{"compound": "amorphous LuTbO3/GaN stack", "method": "r2SCAN meta-GGA", "remark": "a learned potential made the glass", "insulator density [g/cm³]": 8.534, "insulator's optical permittivity": 3.745}
{"compound": "IrO2(110)/Ba2OTe(001) stack", "method": "r2SCAN+rVV10", "remark": "this method failed a lab check: work of separation", "work of separation [J/m²]": 1.08}
{"compound": "type-B CoSi2 contact on Si(111), CoSi2(111)∥Si(111), with Sn dopant atoms on interfacial Si sites", "system": "1.95·10¹⁴ at./cm²", "method": "r2SCAN meta-GGA", "remark": "the contact is strongly strained; an idealized interface; this method failed its lab check", "energy relative to the main interface site (in place of Si, in the interior of CoSi2) [eV]": 1.07}
{"compound": "MgS1−xSex (x = 0.75)/GaAs1−xSbx (x = 0.8125) heterojunction on InP(110)", "method": "HSE06 + SOC", "hole barrier from the first layer into the second [eV]": -2.785, "computed first layer's gap [eV]": 3.614, "computed second layer's gap [eV]": 0.625}
{"compound": "crystalline Sc3Hf in contact with amorphous HfO2, with 2 interfacial O atoms per nm²", "method": "r2SCAN meta-GGA", "remark": "a learned potential made the glass; this method failed its lab check", "effective work function [eV]": 3.458}
{"compound": "amorphous Ta0.7Hf0.3O2.35/single-layer MoS2 stack", "method": "r2SCAN with hybrid band edges", "remark": "a learned potential made the glass; this method failed its lab check", "electron barrier [eV]": 1.596, "hole barrier [eV]": 2.063}
{"compound": "BAs(111)B/ZrSiO4(100) stack", "method": "r2SCAN+rVV10", "work of separation [J/m²]": 0.92, "shortest distance across [Å]": 1.35, "interface dipole [eV]": 1.20}
{"compound": "ScAl3 on AlN(10-10)", "method": "r2SCAN with HSE06 band edges", "remark": "this method failed its lab check", "electron barrier [eV]": 2.39, "hole barrier [eV]": 3.21}
{"compound": "AgSbF6(100) contacted by TiC(100)", "method": "r2SCAN+rVV10 with HSE06 band edges", "remark": "this method failed a lab check: a barrier's change between two metals on one substrate", "electron barrier [eV]": 0.07, "hole barrier [eV]": 3.26}
{"compound": "amorphous B0.6Al0.4O1.5/Si stack", "method": "dielectric-dependent PBE0", "remark": "a learned potential made the glass; this method failed its lab check", "computed insulator gap [eV]": 8.820}
{"compound": "GaP(100) on top of As2O5(100)", "method": "r2SCAN+rVV10 with HSE06 band edges", "valence offset (film less substrate) [eV]": 3.83, "conduction offset (film less substrate) [eV]": 2.26}
{"compound": "Cu2MgSiSe4(010) contacted by SrTl(100)", "method": "r2SCAN+rVV10 with HSE06 band edges", "remark": "this method failed a lab check: a barrier's change between two metals on one substrate", "electron barrier [eV]": 0.56, "hole barrier [eV]": 1.55}